First-principles data

| compound | space group | case | method | Bader charge of P (mean over 3 atoms 3.2 Å from the defect's centre) [e] | Bader charge of In (mean over 3 atoms 3.4 Å from the defect's centre) [e] | Bader charge of P (mean over 2 atoms 4.3 Å from the defect's centre) [e] | Bader charge of In (mean over 6 atoms 4.4 Å from the defect's centre) [e] | Bader charge of P (mean over 3 atoms 5.1 Å from the defect's centre) [e] |
|---|---|---|---|---|---|---|---|---|
| zinc-blende InP | F-43m | Sn on In's site next to a vacancy of P, charge +2 | r²SCAN | -0.83 | 0.75 | -0.80 | 0.83 | -0.80 |